{"compound": "monoclinic zirconium oxide", "space_group": "P2₁/c, No. 14", "system": "complex of nitrogen substituting for oxygen and germanium substituting for zirconium (NO–GeZr), charge +4, at a 3-fold site of O, C1 symmetry", "method": "PBEsol at r2SCAN's lattice", "shortest N–O bond length at the defect [Å]": 1.296}